Calculated properties

[r2SCAN] Cu4Zn (I4/m): density = 8.98 g/cm³, energy above competing phases = 3 meV/atom, cohesive energy = 3.47 eV/atom, states at Fermi level = 0.27 per eV per atom